compound & symmetry & theory & result & experiment \\
\hline
TiTeI & R3m, no. 160 & r2SCAN+rVV10 & density ρ 5.63 g/cm³; energy relative to competing phases 7 meV/atom; cohesive energy 3.86 eV atom⁻¹ & - \\
TaWOs3Ir3 & P63/mmc, no. 194 & DFT-r2SCAN & density ρ 21.42 g/cm³; energy relative to competing phases 97 meV/atom; cohesive energy 8.01 eV atom⁻¹; D(E_F) 0.81 per eV per atom & - \\
Li3CuCr8Se16 & P-4m2, no. 115 & DFT-r2SCAN & density ρ 5.09 g/cm³; energy relative to competing phases 24 meV/atom; cohesive energy 3.60 eV atom⁻¹; D(E_F) 0.34 per eV per atom & - \\
ScO(OH) (scandium oxide hydroxide) & Cmc21, no. 36 & r2SCAN+rVV10 & density ρ 3.09 g/cm³; energy relative to competing phases 15 meV/atom; cohesive energy 5.91 eV atom⁻¹ & ScO(OH) (orthorhombic, Cmcm): density 3020 kg/m³ \\